{"formula": "TiNbSSe₃", "sg": "No. 156", "xc": "HSE06+D3(BJ)", "remark": "without LO-TO splitting", "ω_max(Γ) [cm^-1]": 401}
{"formula": "SnAg₅", "sg": "No. 189", "case": "+1% biaxial strain in the (0001) plane", "xc": "r2SCAN meta-GGA", "remark": "without LO-TO splitting", "ω_max(Γ) [cm^-1]": 154}
{"formula": "Cu₂PdNi₅", "sg": "No. 139", "xc": "PET-OMat-S (machine-learned potential)", "remark": "without LO-TO splitting", "ω_max(Γ) [cm^-1]": 299}
{"formula": "AlInSc₂N₄", "sg": "No. 166", "case": "-1.5% biaxial strain in the (0001) plane", "xc": "r2SCAN meta-GGA", "remark": "without LO-TO splitting", "ω_max(Γ) [cm^-1]": 713}
{"formula": "Hf₄SiP", "sg": "No. 97", "xc": "DFT (PBEsol)", "remark": "without LO-TO splitting", "ω_max(Γ) [cm^-1]": 370}
{"formula": "CdAg₂GeSe₂Te₂", "sg": "No. 5", "xc": "DFT (PBEsol)", "remark": "without LO-TO splitting", "ω_max(Γ) [cm^-1]": 248}
{"formula": "TiAgNaRb₂Se₄", "sg": "No. 21", "case": "at 4 GPa", "xc": "r²SCAN+D3(BJ)-ATM", "remark": "without LO-TO splitting", "ω_max(Γ) [cm^-1]": 358}
{"formula": "Sr₂ZnSbBi", "sg": "No. 59", "xc": "PET-OMAD-S+D3(BJ) (machine-learned potential)", "remark": "without LO-TO splitting", "ω_max(Γ) [cm^-1]": 213}